Simulation summary

| Crystal | Symmetry | Method | Volume [Å³/atom] |
|---|---|---|---|
| RaSSrTe | R3m | DFT-PBEsol | 35.2 |